Calculated properties

| formula | symmetry | method | result |
|---|---|---|---|
| Sr2Cu6P5 | I4/mmm | r2SCAN meta-GGA | reflectance at 450 nm 41 %; reflectance at 550 nm 43 %; reflectance at 633 nm 39 %; reflectance at 650 nm 38 % |
| Y6WTe2 | P-62m | r2SCAN+rVV10 | Y 4d electron count per atom (filled states) 2.1; centroid of the occupied Y 4d PDOS (EF = 0) -1.71 eV; W 5d electron count per atom (filled states) 5.1; centroid of the occupied W 5d PDOS (EF = 0) -1.45 eV; Te 5s electron count per atom (filled states) 1.6; centroid of the occupied Te 5s PDOS (EF = 0) -12.69 eV |
| Sc2Rh5Si | Pbam | r2SCAN meta-GGA | unscreened Drude plasma frequency ħω_p 3.32 eV; smallest principal Drude plasma energy ħω_p 2.72 eV; lowest plasmon energy 11.34 eV; solar absorptance of an opaque sample 43 %; visible light transmission (VLT) through a 10 nm film 18 %; width of the hyperbolic region 0.00 eV |
| Y2NiGa7 | P4mm | r2SCAN meta-GGA | EFG Vzz (Ni) -0.44 ×10²¹ V/m²; EFG asymmetry (Ni) 0.00; Ni quadrupolar coupling magnitude 1.71 MHz; highest ν_NQR(Ni) 0.856 MHz |
| Na2InCl5 | Cmcm | r2SCAN+rVV10 | convex hull distance ΔE_hull 55 meV/atom; E_coh 3.19 eV/atom; density ρ 2.53 g cm⁻³ |
| HoCuAs2 | P4/nmm | r2SCAN meta-GGA | average Ho Bader charge 1.68 e; average Cu Bader charge 0.11 e; average As Bader charge -0.89 e |
| CaAu2Zn6 | P4/mmm | r2SCAN meta-GGA | CIE 1976 lightness 86; CIELAB a* 11; color parameter b* -4; CIELAB chroma 12 |
| Ca4Ni3(CN)2C | C2/m | r2SCAN meta-GGA | Fermi-level DOS projected onto Ca 3d orbitals (per eV per Ca atom) 0.37; Fermi-level DOS projected onto Ni 3d orbitals (per eV per Ni atom) 0.47; Fermi-level DOS projected onto C 2p orbitals (per eV per C atom) 0.32; Fermi-level DOS projected onto N 2p orbitals (per eV per N atom) 0.21 |
| CaMnSi | P4/nmm | r2SCAN meta-GGA | bulk modulus B 58 GPa |
| KHg2RhF8 | P2/m | r2SCAN meta-GGA | convex hull distance ΔE_hull 42 meV/atom; E_coh 3.09 eV/atom; density ρ 6.72 g cm⁻³; SOC-corrected formation energy -1.894 eV/atom |
| MnZrSe4 | C2/m | r2SCAN+rVV10 | elastic shear modulus 18.1 GPa; elastic modulus (E) 46.0 GPa; Poisson's ratio 0.27; density ρ 5.45 g cm⁻³; hydrostatic bulk modulus 27.1 GPa; universal anisotropy index A^U 3.2 |
| NbRu2Au | P4/mmm | r2SCAN meta-GGA | electronic DOS at the Fermi energy 0.53 per eV per atom |
| Zr2Ag2In | Cmmm | r2SCAN meta-GGA | elastic shear modulus 36.9 GPa; elastic modulus (E) 99.2 GPa; Poisson's ratio 0.34; density ρ 8.51 g cm⁻³; hydrostatic bulk modulus 105 GPa; universal anisotropy index A^U 1.1 |
| LaMgMnSnO6 | Pc | r2SCAN+U | electron effective mass along the b axis 1.2 m_0; electron mass 6° off the a-axis 3.5 m_0; electron effective mass at 6° from the normal to the ab plane 7.2 m_0 |
| BiIn2GaS6 | C2/c | r2SCAN+rVV10 | me* 0.55 m_0 |
| orthorhombic PbCl2 | - | r2SCAN+rVV10 | effective hole mass parallel to a 0.66 m_0; mh* (∥ b) 0.96 m_0; hole eff. mass (c direction) 1.2 m_0 |
| Mg2PdGa8 | P4/mmm | r2SCAN meta-GGA | unscreened Drude plasma frequency ħω_p 7.38 eV; smallest principal Drude plasma energy ħω_p 6.57 eV; lowest plasmon energy 13.98 eV; localised surface plasmon Q factor (−ε1/ε2) for 633 nm light 1.1; solar absorptance of an opaque sample 17 %; visible light transmission (VLT) through a 10 nm film 12 % |
| Pd(NH3)4Cl2·4NH3 | P21/c | HSE06 hybrid DFT | calculated energy band gap 5.29 eV |
| Rb2LiAsO4 | Cmc21 | r2SCAN meta-GGA | O 2p electron count per atom (filled states) 5.1; centroid of the occupied O 2p PDOS (E_VBM = 0) -1.53 eV |
| LiTl2IrO6 | C2/m | r2SCAN meta-GGA | formation enthalpy -1.00 eV/atom |
| Fe19Si12O48 | P-1 | r2SCAN+U | convex hull distance ΔE_hull 41 meV/atom; density ρ 4.13 g cm⁻³ |
| Rh5PdPt6 | Immm | r2SCAN meta-GGA | logarithmic volume derivative of the magnetic moment 11.1; hydrostatic bulk modulus 225 GPa |
| Pu2BrCl8 | P-1 | HSE06 hybrid DFT | calculated smallest direct band-gap energy Eg,dir 1.64 eV |
| HfPdAg | C2/m | r2SCAN meta-GGA | average volume per atom 17.6 Å3/atom |